Computed values

Compound  Case  Method  Result
the second intermediate in the aqueous cleavage of the Si-O bond of Si(OH)3-OSi(CH3)3 (a cluster model of a silylated oxide or low-k film) by H3PO4  3 further explicit waters, etchant at 1 mol/L, associative path; at this point: adduct  B3LYP-D4/C-PCM  Si-O bond distance (bond to the leaving group) 1.624 Å
third transition state in the aqueous cleavage of the Si-O bond of Si(OH)3-OGe(OH)3 (a cluster model of SiGe's oxide) by H3PO4 with H3O⁺  3 further explicit waters, etchant at 1 mol/L, its parts already together, associative path; at this point: Si-O breaks  B3LYP-D4/C-PCM  Si-O bond distance (bond to the leaving group) 2.155 Å; imaginary frequency (absolute value) 82 cm-1